Crystal  Space group  System  Method  Remark  Result
silicon (111) surface, initially bare with a (2×2) adatom and rest-atom structure, with 10.4 × 10¹⁴ F atoms/cm² adsorbed  -  removal of one surface atom as SiF4(g), 1.53 nm² supercell  RPBE//r2SCAN+rVV10  not checked against measurements; a rebuilt layer, which a real surface needn't reach; an upper bound  removal energy at the easiest site found, with any ligands taken from the surface 1.35 eV
InF3 (01-12)  -  ligand transfer F* + Zn(CH3)2 → CH3* + ZnF(CH3), which hands CH3 to a top In atom (originally bonded to 6 F), 1.17 nm² supercell  r2SCAN+rVV10  not checked against measurements  adsorption energy E_ads prior to reaction, with negative values for exothermic adsorption -0.48 eV; reaction energy before product desorption, relative to the separated reactants -1.39 eV; ΔEr between separated reactants and separated products, surface in its lowest-lying structure found 0.51 eV
reaction Mo(C6H6)2* → Mo(cyclo[CCHCHCHCHCH])(C6H6)* + H* on Si-terminated tetragonal MoSi2(112) precovered with 6.1 Cl per nm²  -  supercell area of 1.65 nm²  harmonic transition-state theory on RPBE//rev-vdW-DF2  the surface itself rearranges; includes a transfer of charge that depends on the cell, and is probably overstated; the layer rearranges into a higher form than its reference, and a lower one may exist; the search may have missed a lower arrangement of the layer; may include a further rebuilding of the surface; only an estimate, as no saddle converged; may be too fast, as any rise to the separated fragments isn't counted  log10 k_fwd (s⁻¹) at 200 °C -19.5; log10 k_fwd (s⁻¹) at 300 °C -14.1; log10 k_fwd (s⁻¹) at 400 °C -10.4
amorphous In-Zn oxide (In:Zn = 1:5)  -  Zn atom (with a share of the trapped electrons; neighbours O at 1.98 and 1.99 Å; nearest metal Zn at 2.36 Å; 1.65 Å from the defect) at an O vacancy (charge 0; the missing O was bonded to 1 In and 3 Zn; nearest metals Zn at 1.6 Å, Zn at 2.1 Å, Zn at 2.3 Å, In at 2.6 Å and Zn at 3.3 Å)  r2SCAN ΔSCF  not checked against measurements; a learned potential made the glass  Zn 2p core-level shift (CLS) from the mean Zn binding energy in the pristine film 0.54 eV
bare cubic TaN(100), distorted  -  surface Ta atom (bonded to 5 N, and to N of the adsorbate; level with the adsorbate-free surface's top heavy atom) beside adsorbed atomic N, coverage 0.65 per nm²  PBEsol ΔSCF on r2SCAN+rVV10 geometries  its lab check passed, but had no case like this; the thin slab distorts; the surface is metastable, as it has a lower form; the slab is probably too thin, so it may be 0.4 eV off; a bond of the surface opens  Ta 4f7/2 relative binding energy (substrate line set to zero) -1.07 eV
GaAlAs2 (P-4m2) containing 1.4×10²¹ Te atoms/cm³ in place of 6.25% of the As atoms  -  ordered alloy supercell, periodic charge-neutral doping, pristine r2SCAN lattice constants, SOC not included  r2SCAN  not checked against measurements  Fermi level position above the conduction band edge of the undoped host in the rigid-band approximation (RBA) at the same electron count 0.552 eV; Fermi-level DOS of the undoped crystal in the rigid-band approximation (RBA) at the same electron density n 7.2e+21 per eV per cm³
wurtzite GaN with 8.33% Mg and 8.33% Ti on the cation sublattice  -  Ga40Mg4Ti4N48 SQS (one configuration), (0001) film strained biaxially by 0%, homogeneous +P to -P or reverse switching through the layered hexagonal structure  r2SCAN  the same calculation in r2SCAN+rVV10 missed its lab check; real films switch at far lower fields  Ec (intrinsic, max. path slope, forward) 36.3 MV/cm; ideal coercive field from the steepest point of the switching energy profile, backward 34.6 MV/cm
TiSi2  Fddd  P interstitial defect (P_{i}), energetically most favorable site, gaseous P2 as the P reservoir  PBEsol on rescaled r2SCAN geometries  not checked against measurements; the lowest interstitial has a host atom off its site, which may take a high barrier to reach; in the undisturbed crystal it would dissolve less, bind to vacancies more strongly and perhaps move faster  solution energy E_sol excluding zero-point energy 0.90 eV; heat of solution with the ZPE correction calculated in r2SCAN 0.93 eV
interstitial H near the interface of SiO2 on relaxed Si0.5Ge0.5(001)  -  1.0 Å into the amorphous SiO2 from interface 2, bonded to 1 Ge + 1 Si at charge +1, bonded to 1 Si at charge -1  HSE06  one site in one model  net spin moment of the cell at charge +1 0.00 μB; minimum bond length at the H atom (H–Si bond), charge state +1 1.528 angstrom; IAO partial charge on H (charge state +1) -0.15 e
heavily doped InGaZnO4 (R3m) in which 1.4×10²¹ antimony atoms per cm³ replace 11.1% of the zinc atoms  -  Ga/Zn layer-ordered crystal, periodic neutral dopants on Cs sites, pristine r2SCAN cell, no SOC  HSE06 on r2SCAN geometries  not checked against measurements; another form is close in energy, and other methods may prefer it  Fermi velocity relative to that of the undoped band, corrected for supercell zone folding 0.93; unfolded spectral weight at the Fermi wave vector kF 82 %; Sb-projected weight of the band at EF 3.7 %; pre-doping band weight on the replaced atom at EF 0.9 %
aqueous cleavage of the Si-O bond of Si(OSi(OH)3)F2-OSi(OH)3 (a cluster model of SiO2) by water (helped by H3PO4)  -  extra explicit waters: 3, etchant: 1 M, mechanism: associative  r2SCAN-D4/SMD//B3LYP-D4  this method missed its lab check  activation free energy at 25 °C (largest rise from the reactants or any earlier minimum) 50.8 kJ/mol; log10(k_Eyring/s⁻¹) per bond at 25 °C with 1 mol/L etchant 3.9
Ge(111) surface covered with adsorbed hydrogen  -  reaction CH3(g) + H* → CH4(g) (abstraction by a radical) at a surface Ge atom, 1.25 nm² supercell  rev-vdW-DF2//r2SCAN+rVV10  not checked against measurements; its electronic state is in doubt  reaction energy ΔE, separated reactants → adsorbed products (before desorption) -1.82 eV; energy of desorption of the gaseous product 0.09 eV
a-GaZnO (Ga:Zn = 2:1)  -  Ga atom (bonded to 4 O at 1.81 to 1.90 Å) (the higher in coupling of 2 such), melt-quench model no. 8, without defects  HSE06 on r2SCAN geometries  such values missed their lab check; a learned potential made the glass  gallium-71 quadrupolar coupling C_Q 14.3 MHz
homogeneous gas reaction RuOF4 + GeH3 → RuOF3 + GeH3F (abstraction route)  -  -  PW6B95-D3(BJ) on a saddle from the learned potential OrbMol-v2  not checked against measurements; DFT didn't confirm this saddle  relative electronic energy of the doublet TS (separated reactants = 0) -249.8 kJ/mol
Ti3AlC(001)/monoclinic HfO2(001)/Ti3AlC(001)  -  Si on Hf's site (2.9 Å into the monoclinic HfO2(001) from the electrode's outer plane; nearest its centre are Si at 0.0 Å, O at 1.6 Å and O at 1.6 Å) in a stack  PBEsol on r2SCAN geometries  atoms' shifts narrowly missed their lab check; one small model of the interface; the stack's own moments are left out  defect-induced O 1s BE shift without final-state effects (one atom 3.2 Å from the defect center, higher signed value of the 2 site types there) -0.02 eV; change in initial-state Hf 4f binding energy caused by the defect at one atom 3.3 Å from its centre 0.09 eV; change in initial-state Ti 2p binding energy caused by the defect at one atom 3.4 Å from its centre 0.23 eV; change in initial-state Hf 4f binding energy caused by the defect at one atom 3.4 Å from its centre 0.07 eV; change in initial-state Ti 2p binding energy caused by the defect at one atom 3.5 Å from its centre -0.07 eV; change in initial-state Hf 4f binding energy caused by the defect at one atom 3.5 Å from its centre 0.03 eV
clean In2O3(111) (bixbyite, space group Ia-3)  -  Cl atom (bonded to 2 In of the surface) of reacted HfCl4 (split into Cl3Hf (on In and O) and Cl (on In)), 0.56 nm⁻² coverage  r2SCAN ΔSCF on r2SCAN+rVV10 geometries  its lab check passed, but had no case like this; other products may be lower  EB(Cl 2p3/2) (adsorbate-free surface E_vac = 0, calibrated to one experimental line) 203.32 eV
cubic Y2O3  Ia-3  Hf–Ca complex (Hf_{Y}–Ca_{Y}), charge +1, spin 1/2, on the Y site with 6 O at a mean 2.28 Å and the Y site with 6 O at a mean 2.28 Å, about C1 symmetry, nucleus: O with 4 Y at 2.25 to 2.33 Å, 2.85 Å from the atom with the most spin  DD-PBE0 on HSE06 geometries  the sign means little, as η is near 1  ¹⁷O quadrupole coupling constant 0.84 MHz
a-GaZnO (Ga:Zn = 1:1)  -  Ga atom (bonded to 4 O; 3.00 Å from the defect) (the higher in coupling of 2 such) at interstitial H (charge -1; as a hydroxyl; nearest metals Zn at 2.2 Å, Zn at 2.4 Å, Ga at 2.5 Å, Ga at 3.0 Å and Ga at 3.0 Å)  HSE06 on r2SCAN geometries  such values missed their lab check; a learned potential made the glass; metals trap two of the electrons; includes a lasting rearrangement of the glass  gallium-71 quadrupolar coupling C_Q 17.8 MHz
aqueous [Cr(C4H5O6)(H2O)4]²⁺  -  octahedral, quartet, ligand bound by 1 alcohol OH and 1 carboxyl O, protonated at alcohol O, carboxyl O and coordinated alcohol O; ligand, in any protonation state: L-tartrate  B3LYP-D4/C-PCM with no outer waters  -  maximum harmonic frequency ω_max 3794 cm^-1
Al3Zr  I4/mmm  vacancy–N complex (V_{Al}–N_{i}), vacancy on the 4d Al site, in a hole beside the vacant site, D023 structure  RPBE + defect scattering theory  not checked against measurements  isotropic average of the dilute-limit defect resistivity per at.% 36.9 μΩ cm per at.%
pristine Co(0001)  -  N atom (bonded to 3 Co of the surface) of adsorbed atomic N, 1.19 nm⁻² coverage  r2SCAN+rVV10  -  adsorbate–surface N–Co bond length 1.78 angstrom; height z (z = 0 at the top heavy atom of the adsorbate-free surface) 1.2 angstrom
a-InGaO (In:Ga = 1:1)  -  O atom (bonded to 3 Ga; 2.47 Å from the defect) at an O vacancy with one H 2.1 Å away (charge -1; as H on metal; the missing O was bonded to 3 Ga; the metals nearest to the vacant site are Ga at 1.7 Å, In at 1.7 Å, Ga at 2.7 Å, Ga at 3.3 Å and Ga at 3.4 Å)  r2SCAN  such values missed their lab check; a learned potential made the glass; metals trap two of the electrons, and in HSE06 such forms are almost never as stable as charge +1; includes a lasting rearrangement of the glass  ¹⁷O NMR quadrupolar coupling parameter C_Q 6.32 MHz; η (EFG) 0.10
Sc/F co-doped o-Hf0.5Zr0.5O2 (nonpolar Pbcn, Sc on 3.12% of cation sites, F on 1.56% of anion sites)  -  zero pressure, one Zr16Hf15ScO63F SQS  PBEsol  not checked against measurements  shortest axis of the pseudocubic unit cell 4.945 angstrom; pseudocubic lattice parameter bpc, with apc ≤ bpc ≤ cpc 5.201 angstrom; largest pseudocubic lattice parameter 5.695 angstrom
amorphous In-Zn oxide (In:Zn = 1:2)  -  O atom (bonded to 1 In and 3 Zn; 2.87 Å from the defect) at an O vacancy holding one H (charge +1; as H on metal; the missing O was bonded to 3 In and 2 Zn; nearest metals Zn at 1.9 Å, In at 2.1 Å, In at 2.5 Å, In at 2.7 Å and Zn at 2.7 Å)  HSE06 on r2SCAN geometries  such values missed their lab check; a learned potential made the glass  ¹⁷O NMR quadrupolar coupling parameter C_Q 2.05 MHz
Ru  P6_3/mmc  cleavage fracture on a (0001) plane decorated with Co_Ru substitutional defects, 1 Co per primitive in-plane unit cell (planar density 15.79 × 10¹⁴ cm⁻²), electrically neutral cell, fracture plane between layers originally 2.13 Å apart  r2SCAN+rVV10 on r2SCAN geometries  not checked against measurements  change in unrelaxed cleavage energy per Co atom with respect to the pristine crystal -0.42 eV; critical stress σc for rigid cleavage, estimated at the r²SCAN peak-stress opening 34.7 GPa; peak traction change Δσ_max/σ_max,0 relative to the pure crystal (estimated at the r²SCAN peak opening) -15.4 %
a shorted capacitor of polar (Pca21) Hf0.5Zr0.5O2 (001) between Mo(110) electrodes  -  8 cation planes thick, ordered alloy, bcc Mo strained to fit the film, abrupt single-domain model, polarization counted from cubic fluorite, polarized from bottom to top, with one added O atom between cation planes 5 and 6 from the bottom, one per 79 Å², neutral cell, planes counted from the interface that the polarization points away from  r2SCAN+rVV10  not checked against measurements; the added atom left the layer that it was put in; the defect may be spread over several sites  average Bader charge of the cations in cation plane 7 2.66 e; average Bader charge of the cations in cation plane 8 2.34 e
HfO2  Pca21  F on O's site next to La on Hf's site, charge +1, spin 1/2, on the O site with 3 Hf at a mean 2.10 Å, about C1 symmetry, nucleus: La with 7 O at 2.29 to 2.97 Å and 1 F at 2.46 Å, part of the defect, 2.31 Å from the atom with the most spin  HSE06  a lower, rearranged state exists; the electron may be partly the host's own; the isotropic part lacks core polarization  ¹³⁹La A-tensor principal component (smallest in magnitude) 61.5 MHz; intermediate-magnitude principal value of the ¹³⁹La hyperfine tensor 62.3 MHz; ¹³⁹La A-tensor principal component (largest in magnitude) 211 MHz
bare β-Ga2O3(010)  -  Cl atom (in Cl4Ta; bonded to Ta, and to Ga of the surface; Cl-Ta 2.40 Å, Cl-surface Ga 2.36 Å; one of 2 alike) of reacted TaCl5 (split into Cl4Ta (on Ga and O) and Cl (on Ga)), coverage 0.73 per nm²  HSE06 ΔSCF on r2SCAN+rVV10 geometries  its lab check passed, but had no case like this; the surface is metastable, as it has a lower form; other products may be lower  EB(Cl 2p3/2) (adsorbate-free surface E_vac = 0, calibrated to one experimental line) 205.56 eV
α-cristobalite SiO2(101) surface with 4.9 single silanol groups per nm²  -  Cl atom (bonded to Al; accepting 2 H bonds from O) of intact adsorbed [AlMe2Cl]2, 0.61 nm⁻² coverage  PBEsol ΔSCF on r2SCAN+rVV10 geometries  its lab check passed, but had no case like this; partly dissociated, with a bond stretched by over 18%  EB(Cl 2p3/2) (adsorbate-free surface E_vac = 0, calibrated to one experimental line) 204.76 eV
bare Nb(110)  -  ordered monolayer of the thiol C8H18S (R-SH → RS* + ½ H2, R = octyl), 4.34 molecules per nm², 1 per cell  r2SCAN+rVV10 on rev-vdW-DF2 geometries  not checked against measurements  ΔE_rxn per molecule (vs uncoated surface + gas, negative if favourable) -3.59 eV; bare-substrate work function 4.68 eV
H interstitial near the SiO2/Si(001) interface (model 2)  -  1.4 Å into the Si from interface 1, bonded to 2 Si at charge +1 and to 1 Si at charge -1, EF at the Si VBM, vs. H2 molecules  HISS  one site in one model; not checked against measurements  formation energy of the +1 charge state -0.07 eV
short-circuit capacitor model of (001) Hf0.5Zr0.5O2 in the monoclinic P21/c structure, contacted on both sides by RuO2(100) with O termination  -  8 cation planes thick, ordered alloy, clamped to the polar phase's lattice, twofold axis a along the polar phase's long axis, rutile RuO2 strained to fit the film, abrupt single-domain model  LDA on r2SCAN+rVV10 geometries  not checked against measurements; an energy is sensitive to spin; the reference film became distorted at an interface  total energy referenced to the corresponding polar-phase capacitor 14 meV per formula unit; ΔE_interfaces+field relative to the polar capacitor 0.53 J/m^2